DFT results

- B3-type GaN with cation-site occupancies of 25% Zn and 8.33% W, no applied stress, one SQS realization with cell contents Ga32Zn12W4N48: r2SCAN+rVV10 effective coordination number (ECN) of Ga 3.9, mean Ga bond length 1.943 Å, effective coordination number (ECN) of Zn 3.7, mean Zn bond length 2.009 Å, effective coordination number (ECN) of W 4.0, mean W bond length 1.873 Å
- layered hexagonal (held flat) GaN with Mg on 12.5% of the cation sites and Mo on 4.17% of the cation sites, stress-free, one quasi-random Ga40Mg6Mo2N48 cell: r2SCAN+rVV10 effective coordination number (ECN) of Ga 3.7, mean Ga bond length 1.956 Å, effective coordination number (ECN) of Mg 4.1, mean Mg bond length 2.071 Å, effective coordination number (ECN) of Mo 3.8, mean Mo bond length 1.890 Å
- monoclinic (P21/c) Hf0.75Zr0.25O2 with Ga on 12.5% of the cation sites and compensating vacancies on 3.12% of the O sites, stress-free, one quasi-random Hf21Zr7Ga4O62 cell: r2SCAN+rVV10 effective coordination number (ECN) of Ga 5.2, mean Ga bond length 1.970 Å, effective coordination number (ECN) of Hf 6.4, mean Hf bond length 2.109 Å, effective coordination number (ECN) of Zr 6.5, mean Zr bond length 2.132 Å